Computed values

In the lab, unstrained GeS (Pnma) shows a band gap of 1.77 eV (298 K). We ran DD-RSH-CAM on α-germanium monosulfide ([010]–[100] shear strain: +3%) and found that its computed bandgap is 1.7 eV.
When La<sub>2</sub>S<sub>2</sub>Te (Immm, no. 71) is calculated with HSE06, the computed bandgap is 2.7 eV.
When Ti<sub>6</sub>InGaN<sub>2</sub> (titanium indium gallium nitride) (Fm-3m, no. 225) is calculated with HISS, the computed bandgap is 0.0 eV.
We ran HSE06 on SrPdCuGe2 (I-4m2) (at 8 GPa) and found that its computed bandgap is 0.0 eV.
When Zn2Sn2P3Sb (C2) is calculated with SG4, the computed bandgap is 0.3 eV.
When AgIn<sub>2</sub>NiBiSb (C2, no. 5) (external pressure of 8 GPa) is calculated with LDA, the computed bandgap is 0.0 eV.
When MgHfNi<sub>2</sub> intermetallic (Cmmm, no. 65) is calculated with PBEsol, the computed bandgap is 0.0 eV.
When Pb<sub>4</sub>CdS<sub>5</sub> (lead cadmium sulfide) (R-3m, no. 166) is calculated with HSE06, the computed bandgap is 1.0 eV.